Computed values

* trigonal InAlAsSb (space group P3m1): PBEsol formation energy -0.17 eV per atom
* CaCuP (space group P63/mmc): PET-OMat-S (machine-learned potential) formation energy -0.88 eV per atom
* NiAg2Al (space group F-43m): PBE (remark: doubtful: it includes the strain energy of another functional's geometry) formation energy -0.03 eV per atom
* tetragonal NbRuRhAl (space group P4mm): rSCAN (remark: doubtful: it includes the strain energy of another functional's geometry) formation energy -0.67 eV per atom